DFT results

compound, space group, system, method, result
Cu2ZnSnO4, P-3m1, at p = 2 GPa, DFT-PBEsol, magnetic moment 0.00 μB per atom
Zn2SSe, P3m1, +0.5% biaxial strain in the (0001) plane, DFT-PBE, lattice parameter a 3.965 angstrom; lattice parameter c 6.462 angstrom; density 4.563 g/cm^3; mean nearest-neighbour distance 2.395 angstrom; shortest bond length from Se to its first coordination sphere 2.456 angstrom; maximum distance from Se to its first-shell neighbors 2.488 angstrom